| Crystal | Space group | System | Functional | Remark | Result | experiment |
|---|---|---|---|---|---|---|
| CrN2Zr | P4/mmm | - | DFT (LDA) | - | electronic density of states near the Fermi level (within about 0.2 eV) 0.387 states/eV per atom; average electron speed at the Fermi level 5.339 10⁵ m/s; spin polarization P close to the Fermi level 21.67 %; highest spin moment of any atom 2.539 μB | - |
| C3Mo3Sn2Zr2 | P3m1 | keeping the Ge2Mo3C3Sn2 lattice | rev-vdW-DF2 | - | electronic density of states near the Fermi level (within about 0.2 eV) 0.660 states/eV per atom | - |
| B20 MnSi | P213 | - | DFT-r2SCAN | - | electronic density of states near the Fermi level (within about 0.2 eV) 0.447 states/eV per atom; spin polarization P close to the Fermi level 7.63 %; highest spin moment of any atom 2.037 μB | ordered moment 0.4 μB (cubic B20, for Mn, helimagnetic ordered state) |
| Cu3NiRu | I4mm | - | DFT (LDA) | - | electronic density of states near the Fermi level (within about 0.2 eV) 1.003 states/eV per atom | - |
| Ga2Na2SSe3 | P3m1 | - | PBE+D3(BJ) | - | electronic density of states near the Fermi level (within about 0.2 eV) 0.982 states/eV per atom | - |
| WC-type NNb | - | biaxial ε∥ = -2.4%, (0001) plane | PW91 | - | electronic density of states near the Fermi level (within about 0.2 eV) 0.100 states/eV per atom | - |
| PtNiSi2 | Pmn21 | +1.2% uniaxial strain along [100] | DFT-PBEsol | - | electronic density of states near the Fermi level (within about 0.2 eV) 0.263 states/eV per atom; strain-induced change in total energy 0.819 meV atom⁻¹; tension-positive uniaxial stress 1.803 GPa | - |
| CaCdZn | Ima2 | biaxial ε∥ = +3%, (001) plane | DFT-PBE | - | electronic density of states near the Fermi level (within about 0.2 eV) 0.611 states/eV per atom; strain-induced change in total energy 9.025 meV atom⁻¹; mean in-plane stress σ∥ (positive = tensile) 2.024 GPa | - |
| L12 LaSn3 | Pm-3m | - | DFT-r2SCAN | doubtful | electronic density of states near the Fermi level (within about 0.2 eV) 0.562 states/eV per atom | - |
| AlMg | P2/m | -0.5% uniaxial strain parallel to [001] | DFT-PBEsol | doubtful | electronic density of states near the Fermi level (within about 0.2 eV) 0.449 states/eV per atom | - |
| HfSiSe | P4/nmm | on the lattice of HfSiS | revPBE | - | electronic density of states near the Fermi level (within about 0.2 eV) 0.153 states/eV per atom | - |
| TaAl | Cmmm | - | DFT-r2SCAN | - | electronic density of states near the Fermi level (within about 0.2 eV) 0.352 states/eV per atom; average electron speed at the Fermi level 6.086 10⁵ m/s | - |